am-Ga₂O₃, Ga atom (bonded to 5 O; 3.41 Å from the defect) at interstitial H (charge -1; as a hydroxyl; nearest metals Ga at 2.5 Å, Ga at 2.6 Å, Ga at 2.9 Å, Ga at 3.2 Å and Ga at 3.2 Å); HSE06 on r²SCAN geometries (remark: such values missed their lab check; a learned potential made the glass; it may ionize in a larger cell; metals trap two of the electrons; the sign means little, as η is near 1); quadrupole coupling C_Q of ⁷¹Ga: -12.0 MHz